With r2SCAN+rVV10, we obtain for S4 Se2 Sn2 Ti1 (C2/m) (remark: doubtful: the gap is so narrow that the bands may be inverted) a m_e* of 0.94 m_e.

With DFT-LDA, we obtain for Cd1 Cl1 I1 (P21/m) (+2.4% uniaxial strain along [001]) a m_e* of 0.29 m_e.

Calculations on Al7 As3 P2 Sb2 (Cm) with DFT (r2SCAN) yield a m_e* of 0.34 m_e.

With DFT (PBEsol), we obtain for Ge1 O8 Pb1 Zn4 (C2/m) a m_e* of 0.20 m_e.

With DFT (r2SCAN), we obtain for Ag1 Al1 Ge1 S4 (C2) a m_e* of 0.97 m_e.

Calculations on Al2 In5 Sb7 (I-4m2) with DFT (r2SCAN) yield a m_e* of 0.03 m_e.

Calculations on Ga5 In1 Se3 Te3 (Cm) (+1% biaxial strain in the (001) plane, other dimensions held) with rev-vdW-DF2 yield a m_e* of 0.14 m_e.

Calculations on Al1 In1 S3 (P63/mmc) with DFT-LDA yield a m_e* of 0.14 m_e.

Calculations on As2 Ba3 O1 Zn1 (P4/mmm) (at 0.5 GPa) with DFT-LDA yield a m_e* of 0.28 m_e.

With DFT (PBEsol), we obtain for Au2 Hg1 Se4 Si1 (Pmn21) a m_e* of 0.22 m_e.

With HISS, we obtain for C8H9NOS (P-1) (at 3 GPa) (remark: doubtful) a m_e* of 3.30 m_e.

With DFT (r2SCAN), we obtain for Hg1 K4 P2 (R-3m) (-0.5% biaxial strain in the (11-20) plane) a m_e* of 0.31 m_e.

With vdW-DF2, we obtain for Pb2 Sr1 Te3 (P-3m1) a m_e* of 0.19 m_e.

Calculations on Ag1 C2 N3 (Pnma) (-2.4% biaxial strain in the (100) plane) with DFT (PBEsol) (remark: doubtful) yield a m_e* of 0.63 m_e.

With TM, we obtain for C2 Ca1 O6 Pb1 (R-3) (remark: doubtful) a m_e* of 1.52 m_e.

Calculations on C2H7N3O2 (P-1) with DFT-LDA yield a m_e* of 3.68 m_e.

Calculations on Br4 In2 Sn1 (C2/m) with DFT (PBEsol) (remark: doubtful) yield a m_e* of 0.60 m_e.

With r2SCAN+rVV10, we obtain for cubic PbHfO3 (Pm-3m) a m_e* of 0.28 m_e.

With DFT (PBEsol), we obtain for Ba1 Hf2 O7 Zr1 (C2) (remark: doubtful) a m_e* of 0.89 m_e.

Calculations on Br5 Fe1 Li2 (Cm) with DFT (r2SCAN) (remark: doubtful) yield a m_e* of 6.17 m_e.

With SCAN, we obtain for Ruddlesden-Popper Sr2TiO4 (+4.5% shear strain between [110] and [001]) (remark: doubtful) a m_e* of 0.65 m_e.

Calculations on wolframite-type MgWO4 (P2/c) with DFT (r2SCAN) yield a m_e* of 2.33 m_e.

Calculations on Ca1 Ge1 O8 Se2 (R-3m) with DFT (r2SCAN) yield a m_e* of 0.47 m_e.

With optB88-vdW, we obtain for tetragonal LaVO4 (I41/amd) a m_e* of 1.24 m_e.

Calculations on As1 K4 P1 Zn1 (R3m) with DFT-LDA yield a m_e* of 0.26 m_e.

With DFT (r2SCAN), we obtain for Ba2 Ca1 Li4 P4 Sr1 (C2/m) (-1.5% uniaxial strain along [100]) (remark: doubtful) a m_e* of 0.49 m_e.

Calculations on B1 Br1 O3 Pb2 (P321) with LAK yield a m_e* of 0.84 m_e.

With DFT (PBEsol), we obtain for Al2 S2 Se3 (Cm) (+1% uniaxial strain along [010]) a m_e* of 0.62 m_e.

With DFT-LDA, we obtain for UO2H2 (R-3m) a m_e* of 2.45 m_e.

Calculations on ordered AlAs0.4Sb0.6 (R3m) with DFT (PBEsol) yield a m_e* of 0.09 m_e.

Calculations on Ca2 La1 O6 Ru1 (C2/m) with DFT (r2SCAN) yield a m_e* of 1.06 m_e.

Calculations on Cl6 Cs1 Ir1 Zn1 (P312) with HLE17 (remark: doubtful) yield a m_e* of 5.24 m_e.